When an In atom (bonded to 5 O; 3.51 Å from the defect) at interstitial H (charge +1; as a hydroxyl; nearest metals Zn at 2.3 Å, Zn at 2.4 Å, Ga at 2.8 Å, Zn at 3.1 Å and Ga at 3.2 Å) in amorphous In-Ga-Zn oxide (In:Ga:Zn = 1:1:2) is calculated with LAK on r²SCAN geometries (remark: such values missed their lab check, which had only other elements; a learned potential made the glass), the ¹¹⁵In nuclear quadrupole coupling constant (C_Q) is 106 MHz.

We ran DD-PBE0 on HSE06 geometries on Ta replacing Hf (Ta_Hf) in ferroelectric orthorhombic hafnium(IV) oxide (charge 0, spin 1/2, about C1 symmetry, nucleus: Hf with 7 O at 2.04 to 2.26 Å, 3.38 Å from the atom with the most spin) (remark: hardly checked against measurements for such a metal; the electron may be partly the host's own; the isotropic part lacks core polarization) and found that its isotropic hyperfine coupling constant of ¹⁷⁷Hf is 12.7 MHz and its ¹⁷⁷Hf anisotropic hyperfine parameter b (A∥ = a + 2b) is -0.40 MHz.

When one Br atom on free-standing monolayer h-BN with a four-atom hole (one N and its three neighbours) whose 6 rim atoms each carry one H is calculated with HSE06-D3(BJ) on r²SCAN+rVV10 geometries (remark: r2SCAN+rVV10 missed the one such barrier measured; the atom probably desorbs more easily than it passes; partly strain, at r2SCAN+rVV10's lattice constant), the energy barrier for passing through the sheet from the landing site is 1.85 eV and the activation energy for passage through the sheet from the lowest-energy site is 1.89 eV.

We ran r²SCAN ΔSCF on a Zn atom (with a share of the trapped electrons; neighbours O at 1.94, 2.00 and 2.19 Å; nearest metal Ga at 2.53 Å; 1.48 Å from the defect) at an O vacancy (charge 0; the missing O was bonded to 1 In, 1 Ga and 1 Zn; nearest metals Zn at 1.5 Å, Ga at 1.7 Å, In at 2.5 Å, In at 3.1 Å and Ga at 3.4 Å) in amorphous phase of In-Ga-Zn-O with 3:2:1 cation stoichiometry (remark: not checked against measurements; a learned potential made the glass) and found that its Zn 2p core-level binding energy shift relative to the Zn average in the defect-free film is 0.31 eV.

When the gas-phase reaction Pt(CH3)2(COD) + GeH4 → PtH(CH3)(COD) + GeH3CH3 (cod: 1,5-cyclooctadiene) is calculated with ωB97M-V//ωB97X-D3(BJ) (remark: not checked against measurements), the enthalpy of reaction at 298 K is -23.4 kJ mol⁻¹, the Δ_rG(100 °C, 1 bar) is -33.3 kJ mol⁻¹, the Δ_rG(200 °C, 1 bar) is -36.0 kJ mol⁻¹, the Δ_rG(300 °C, 1 bar) is -38.7 kJ mol⁻¹ and the Δ_rG(400 °C, 1 bar) is -41.5 kJ mol⁻¹.

When interstitial Fe in a-SiN:H with 20 at.% H (+1 charge state, Fermi level at the middle of the gap, averaged over supercells using the most stable site in each) is calculated with r²SCAN (remark: not checked against measurements; the glass is a bond-switching model; the glass settled further in some cells), the solution energy relative to bulk Fe is 2.31 eV and the solution energy relative to an isolated Fe atom is -2.32 eV.

We ran HSE06//r²SCAN+rVV10 on a single In atom adsorbed on clean MgO(100) (remark: the same calculation in r2SCAN+rVV10 missed its lab check on barriers) and found that its E_d (hopping, easiest direction) is 0.046 eV.

When the reaction Si2H6(g) → SiH3* + SiH3* (dissociative adsorption; SiH3 goes to the Sb atom and SiH3 to the Al atom) at two bonded surface atoms (bare Al and bare Sb) on clean AlSb(110) (1.61 nm² cell) is calculated with r²SCAN+rVV10 (remark: not checked against measurements), the E_ads before reaction (negative = bound) is -0.67 eV and the reaction energy relative to the separated reactants is -0.85 eV.

We ran HISS on an O vacancy near the interface of amorphous HfO2 on single-layer WSe2 (6.3 Å into the amorphous HfO2 from interface 1, total charge 0, reaction: among the atoms of the O vacancy + H2, a step that breaks Hf-O, Hf-O, Hf-O and Hf-H and forms Hf-H and Hf-O) (remark: one path at one site in one model; not checked against measurements) and found that its formation energy of the final state from the neutral site and gas-phase H2 is -1.29 eV.

We ran ωB97M-V//ωB97X-D3(BJ) on the gas-phase formation of SiBr3OCH2CH3 and HBr from SiBr4 and CH3CH2OH by protonolysis and found that its enthalpy of reaction at 298 K is -39.2 kJ mol⁻¹, its Δ_rG(100 °C, 1 bar) is -36.5 kJ mol⁻¹, its Δ_rG(200 °C, 1 bar) is -35.2 kJ mol⁻¹, its Δ_rG(300 °C, 1 bar) is -33.9 kJ mol⁻¹ and its Δ_rG(400 °C, 1 bar) is -32.5 kJ mol⁻¹.

We ran PBEsol on r²SCAN geometries on K replacing vanadium (K_V) in divanadium nitride (No. 162) (remark: not checked against measurements) and found that its heat of solution of potassium (references: bulk K and bulk V) is 7.15 eV.

We ran r²SCAN+rVV10 on the band of the Ge-H stretch of GeH bonded to three Ge (5 modes per cell) at the reacting site before the step Ge-H* + Hf(NMe2)4 → Ge-Hf(NMe2)3* + HNMe2 on Ge(111) with each topmost Ge atom capped by a single H (cell covering 1.2 square nanometres) and found that its average length of the stretching bonds is 1.545 angstrom and its longitudinal interatomic force constant (Cartesian IFC) of the bond is 14.8 eV/Å².

When gaseous Si(OEt)3 (name: triethoxosilicon) is calculated with G0W0@ωB97X-D3(BJ)//ωB97X-D3(BJ) (remark: not checked against measurements), the E_B of occupied level 19 (numbered from the HOMO, degenerate levels grouped) is 24.1 eV, the E_B of occupied level 20 (numbered from the HOMO, degenerate levels grouped) is 30.7 eV and the E_B of occupied level 21 (numbered from the HOMO, degenerate levels grouped) is 31.4 eV.

When an O atom (neighbours Ga at 1.83 Å (which has 3 O), Ga at 1.85 Å (5 O), Ga at 1.89 Å (5 O); 2.56 Å from the defect) at an O vacancy holding two H (charge 0; as two H on metals; the missing O was bonded to 2 Ga and 1 Zn; nearest metals Zn at 1.7 Å, Ga at 1.9 Å, Ga at 2.1 Å, Ga at 3.1 Å and Zn at 3.3 Å) in amorphous phase of In-Ga-Zn-O with 1:2:1 cation stoichiometry is calculated with r²SCAN ΔSCF (remark: not checked against measurements; a learned potential made the glass), the O 1s core-level binding energy shift relative to the O average in the defect-free film is 0.27 eV.

When an ordered monolayer of the thiol C6H6S (R-SH → RS* + H*, R = phenyl, H* on a surface anion) on clean RuO2(110) surface (grafting density 3.4 molecules/nm², 2 per simulation cell) is calculated with rev-vdW-DF2 (remark: not checked against measurements; r2SCAN+rVV10's magnetism here may be an artefact; without spin, though the layer may be magnetic), the grafting energy per molecule from the vapour onto the ungrafted surface (favourable when negative) is -2.25 eV and the ΔE_rxn per unit area (vs uncoated surface + gas, negative if exothermic) is -7.6 eV/nm².

We ran transition-state theory on r²SCAN+rVV10 with PBEsol's prefactor on a single Mn adatom at an A step (with a square microfacet) of Ru(0001) (remark: this method missed its lab check on barriers; the slab's magnetism may be an artefact) and found that its rate constant k(25 °C) per path for descent of the step by hopping is 220000 s⁻¹, its rate constant k(100 °C) per path for descent of the step by hopping is 5.8e+06 s⁻¹, its rate constant k(250 °C) per path for descent of the step by hopping is 2.4e+08 s⁻¹ and its rate constant k(400 °C) per path for descent of the step by hopping is 1.9e+09 s⁻¹.